Simulation summary

Calculations on orthorhombic BiMnO3 with r²SCAN yield a DOS at the Fermi level (SOC included) of 0.15 per eV per atom.
Calculations on interstitial H in BaB2Se4 (Cccm) (in the growth that favours it most) with r2SCAN+rVV10 with HSE06 band edges yield an E_form (EF at midgap) of 1.78 eV.
With HSE06, we obtain for the (11-23) surface of ilmenite-type ZnSiO3 (R-3) (ending in Zn over 2 O, from the bulk band edges) a VBM depth below vacuum of 7.74 eV.
Calculations on a RbBa2(N3)5(1 0 -2) slab (P2/c) (N termination above N and Ba, from the bulk band edges) with r²SCAN yield an electron affinity of 1.53 eV.